Computed values

When BPd3(021) in Pnma, No. 62 is calculated with RPBE, the work function Φ is 4.58 eV.

When C3S8 in P-1, No. 2 is calculated with r²SCAN+rVV10, the magnetization M is 0.00 μ_B/atom.